Simulation summary

Formula  Symmetry  Case  experiment  Theory  Remark  Result
hexagonal CdZr3C2  P63/mmc  -  -  r²SCAN  -  surface energy of the easiest face's energetically favored termination at the upper limit of the C chemical potential 0.88 J/m²; C-rich-limit work function ϕ of the energetically favoured termination of the easiest-to-form face 4.10 eV
orthorhombic RhGe  Pnma  (0 1 1) facet  -  RPBE  on (011), next to Rh  E_a(H2(g) dissociative adsorption, RPBE) 0.269 eV; RPBE transition-state energy for H2 dissociation 0.27 eV; final-state energy E_FS for H2 dissociation (adjacent fragments, RPBE) 0.21 eV
tetragonal Zn5V4  I4/mmm  -  -  r2SCAN+rVV10  -  elongation of the equilibrium morphology 1.07; flatness of the Wulff construction 1; dominant facet family's share of the equilibrium crystal shape (ECS) area 29 %; ⟨γ⟩_Wulff 2.09 J/m²; formation energy at a particle size of 5 nm 0.137 eV per atom; Wulff shape sphericity Ψ 0.96
monoclinic BiPbTl3  C2/m  -  -  r2SCAN+rVV10  -  cell volume per atom 30.4 Å³/atom
triclinic RhPb15K8Cs8Cl48  P-1  -  -  r2SCAN+rVV10  -  mass density 4.07 g/cc; energy relative to competing phases 44 meV per atom; cohesive energy per atom 3.37 eV per atom
monoclinic ZrSrGe2O7  P21/c  -  -  HSE  -  formation energy per atom -2.54 eV per atom
2H-ScCuO2  P63/mmc  -  -  r²SCAN  -  mass density 4.59 g/cc; energy relative to competing phases 12 meV per atom; cohesive energy per atom 5.98 eV per atom
CsCuSe4  P212121  (001) surface  -  r2SCAN+rVV10  -  ionization energy 3.88 eV
trigonal Zr3Te2S4  P3m1  -  -  HSE  -  cell volume per atom 28.3 Å³/atom
beta-Si3N4  -  (10-10) facet  Si3N4 (phase not stated): mean surface energy = 1.8 J/m² (powder, clean, not oxidised)  r²SCAN  may be polar  γ_surf 2.83 J/m²
hexagonal MoZrN2  P63/mmc  (10-15) facet  -  r²SCAN  -  electron work function 3.72 eV
orthorhombic NiY3  Pnma  (1 1 0) facet  -  r²SCAN  -  γ_surf 1.17 J/m²